Calculations on LiNbO3-type zinc metagermanate (R3c, #161) ([11-20] axis strained uniaxially by -2%) with PET-OMAD-S (machine-learned potential) yield a volume of 9.5 Å³/atom.
Calculations on LaBa3N4 (I4/mmm, #139) with r2SCAN meta-GGA yield a density of 5.879 g/cm³, a mean distance to the nearest neighbour of 2.409 Å, a lattice constant a of 5.873 Å, a lattice constant c of 9.941 Å and a mean distance from the N site to its 6 nearest neighbours of 2.791 Å.
With DFT (PBEsol), we obtain for PdMoNb2 (P4/mmm, #123) (remark: without LO-TO splitting) a highest zone-center phonon frequency of 244 cm-1.
With r²SCAN+SOC, we obtain for LaNi3Cu2 (P6/mmm) (+1.2% biaxial strain in the (0001) plane) a volume of 14.7 Å³/atom.
With rVV10, we obtain for Bi4Se2S (R-3m, #166) (remark: without LO-TO splitting) a highest zone-center phonon frequency of 198 cm-1.
Calculations on RhZr2Y (P4mm, #99) with HSE06 hybrid DFT (remark: doubtful: it relaxed to a cell whose proportions differ from the given one's by over 8%) yield a density of states within about 0.2 eV of the Fermi level of 0.496 states/eV per atom and a mean Fermi velocity of 3.317 10⁵ m/s.
Calculations on Sr2AuBi (Fm-3m) with DFT (PBEsol) yield a lowest optical phonon at the zone centre (negative if imaginary) of 36.27 cm⁻¹.
Calculations on AlMn3Cr2 (P4/mmm, #123) (biaxially strained by +3% in the (001) plane) with HSE06 hybrid DFT (remark: without LO-TO splitting) yield a highest zone-center phonon frequency of 431 cm-1.
With r2SCAN meta-GGA, we obtain for WMoNaCs3O8 (P3m1, #156) (biaxially strained by -1% in the (0001) plane) (remark: without LO-TO splitting) a highest zone-center phonon frequency of 941 cm-1.
Calculations on Ca2SrP2 (P-3m1, #164) with DFT (PBEsol) yield a theoretical smallest direct gap of 1.845 eV.
With PET-OMat-S (machine-learned potential), we obtain for Fe3Mn (Pm-3m, #221) a formation energy of 0.06 eV/atom.
Calculations on InGaS2 (R3m, #160) with r2SCAN meta-GGA yield a theoretical band gap of 0.68 eV.